First-principles data

When a Si atom (in SiH3; bonded to 3 H, and to O of the surface) of reacted SiH3Cl (split into SiH3 (on O) and Cl (on Hf)) on amorphous HfO2 with 6.7 OH groups/nm² (coverage = 0.84/nm2) is calculated with r2SCAN+rVV10 (remark: one small patch, and a learned potential made the glass; other products may be lower), the shortest bond length Si-H is 1.48 Å, the longest bond length Si-H is 1.49 Å, the bond length Si-O (to the surface) is 1.65 Å and the height above the adsorbate-free surface's top heavy atom is 1.6 Å.
When a Si atom (bonded to 3 H and N, and to O of the surface) of intact adsorbed SiH3(NiPr2) on ZrO2(-111) (monoclinic, clean surface) (coverage = 0.75/nm2) is calculated with r2SCAN+rVV10, the shortest bond length Si-H is 1.48 Å, the longest bond length Si-H is 1.64 Å, the bond length Si-N is 1.76 Å, the bond length Si-O (to the surface) is 1.71 Å and the height above the adsorbate-free surface's top heavy atom is 1.1 Å.